Computed values

Q: What does DFT-PBEsol give for Ga3Al3NAs5 [Pm] (+1.2% uniaxial strain along [001])?
A: The longest Al bond length in the first coordination shell is 2.433 angstrom and the average transverse strain is -0.343 %.

Q: What does DFT-PBE give for NaLi2Bi3S6 (sodium lithium bismuth sulfide) [C2/m]?
A: The computed direct band gap is 1.476 eV.

Task: estimate the MACE-MPA-0 (machine-learned potential) result for CdMgSSe [Pmm2].
Answer: bulk modulus 47 GPa

Task: estimate the MACE-MPA-0 (machine-learned potential) result for ZnCd3Te4 [P-43m] (-1.2% uniaxial strain along [110]).
Answer: volume 34.8 Å³ per atom

Q: What does DFT-PBEsol give for wurtzite gallium monophosphide [P63mc]?
A: The lowest Γ-point phonon frequency excluding acoustic modes (imaginary reported as negative) is 73.05 cm-1.

Task: estimate the DFT-PBEsol result for Ni4SiGe3 [Pm].
Answer: volume 12.8 Å³ per atom

Q: What does DFT-PBE give for rutile hafnium(IV) oxide (+1% strain applied along the [110] axis)?
A: The effective mass of electrons is 0.73 m_0.

Task: estimate the RPBE result for a sheet of WSeTe.
Answer: computed VBM–CBM gap 1.29 eV

Q: What does DFT-PBE give for In3ScO6 (indium scandium oxide) [R3] ((0001) biaxial strain, ε = -1.5%)?
A: The volume is 12.9 Å³ per atom.

Task: estimate the DFT-PBEsol result for BaAlSiH [P3m1] (+3% biaxial (10-10) strain at constant perpendicular cell length) (remark: without LO-TO splitting).
Answer: ω_max(Γ) 1209 cm-1

Task: estimate the SCAN result for HfVCN [R3m].
Answer: density of electronic states g(E) within roughly 0.2 eV on either side of the Fermi level 0.439 states/eV per atom and mean magnitude of the group velocity on the Fermi surface 4.112 10⁵ m/s

Task: estimate the DFT-PBE result for a sheet of TaPtS4 (tantalum platinum sulfide) (biaxial in-plane strain ε = +3%).
Answer: lowest Γ-point phonon frequency excluding acoustic modes (imaginary reported as negative) -63.24 cm-1

Task: estimate the DFT (r2SCAN) result for CrTaO4 (chromium(III) tantalate) [Cmmm] ((001) biaxial strain, ε = -3%).
Answer: maximum atom-resolved spin moment 2.850 μB

Q: What does EAM (force field) give for intermetallic Co2PtPdNi4 [Pmmm]?
A: The volume is 11.8 Å³ per atom.

Q: What does DFT (r2SCAN) give for elemental silicon-I?
A: The calculated density is 2.305 g/cm3, the mean NN distance is 2.360 angstrom, the length of lattice vector a is 5.449 angstrom and the ⟨d⟩ from the Si site to its 4 NNs is 2.360 angstrom.
In experiments on it, the density is 2329 kg/m³ (diamond cubic, 298 K) and a = 5.431 Å (diamond cubic, 300 K).

Q: What does DFT (r2SCAN) give for TaIr [P4/mmm]?
A: The density of electronic states g(E) within roughly 0.2 eV on either side of the Fermi level is 0.696 states/eV per atom and the mean magnitude of the group velocity on the Fermi surface is 6.631 10⁵ m/s.